{"formula": "Ba2Au4GaGe3", "sg": "P-4m2", "case": "neutral hydrogen interstitial, 30-atom cell, from the pure elements", "xc": "GGA-PBEsol", "defect formation energy [eV]": 0.12}